First-principles data

Crystal  Space group  Method  Remark  Net magnetic moment [μB per atom]
Cs3FeI3Br2F  P1  r2SCAN+U  the magnetic order is undecided  0.40
yttrium gold oxide (YAu₃O₃)  P1, no. 1  DFT-r2SCAN  -  0.01
LiMgCo2Mn4S8  P-42m  DFT-r2SCAN  -  0.81
TlGeSe3  Cc  r2SCAN+rVV10  -  0.00
intermetallic Cr₆Ru  Cmmm, no. 65  DFT-r2SCAN  the magnetic order is undecided  0.30
Nb3InBi  P4/nmm  r2SCAN+rVV10  -  0.00
titanium vanadium manganese carbide (Ti₃VMn₂C)  Fd3̄m, no. 227  DFT-PBEsol  -  0.00
intermetallic TaFe₂Rh  P4/mmm, no. 123  DFT-r2SCAN  the magnetic order is undecided  1.30
cadmium bromide (Cd₁₇Br₃₂)  R3̄, no. 148  r2SCAN+rVV10  -  0.00
niobium vanadium telluride (Nb₄VTe₄)  P2/m, no. 10  DFT-r2SCAN  -  0.00
PON  I2₁2₁2₁, no. 24  DFT-r2SCAN  -  0.00
barium aluminum telluride (Ba₂Al₂Te₅)  Cmc2₁, no. 36  DFT-r2SCAN  -  0.00
AgAsSe₃  I4/mmm, no. 139  r2SCAN+rVV10  -  0.00
rock salt ThN  -  DFT (LDA)  -  0.00
Mg₅CBi₂  C2/c, no. 15  r2SCAN+rVV10  -  0.00
Ni₆Ga₃SiAs₂  Pmn2₁, no. 31  DFT-r2SCAN  -  0.00
FePb2Sb  C2/m  r2SCAN+rVV10  the magnetic order is undecided  0.67
intermetallic Au₂Al₃  R3̄m, no. 166  DFT-r2SCAN  -  0.00
Mn2IrPd  I4/mmm  DFT-r2SCAN  -  0.00
Bi2CrS4  C2/m  r2SCAN+rVV10  the magnetic order is undecided  0.14
Ca6CoPd8Si3  C2/m  DFT-PBEsol  -  0.00
Pb7Ti3O20  Cmmm  r2SCAN+U+rVV10  -  0.00
NaFeCuAsTe  P3m1, no. 156  DFT-r2SCAN  -  0.00
nickel zirconium oxide (Ni₃ZrO₅)  Cm, no. 8  r2SCAN+U  -  0.00
Mn₂TeCl₂  P6₃/mmc, no. 194  r2SCAN+rVV10  -  0.00
Nb2Mn3Be  R-3m  DFT-PBEsol  -  0.00
intermetallic SrAgAl  C2/m, no. 12  DFT-r2SCAN  -  0.00
nickel niobium sulfide (NiNb₆S₈)  P3̄, no. 147  r2SCAN+rVV10  the magnetic order is undecided  0.00
CaPbCdSnTe4  Pmmm  r2SCAN+rVV10  -  0.00
intermetallic MgFeAl₂  Cmcm, no. 63  DFT-r2SCAN  -  0.00
Ge₂TeS₆  P2, no. 3  r2SCAN+rVV10  -  0.00
Co₂Sb₂Se₅  Pmn2₁, no. 31  r2SCAN+rVV10  the magnetic order is undecided  0.10